With r²SCAN+SOC, we obtain for LaOH (space group R-3m, No. 166) a computed band gap of 3.42 eV.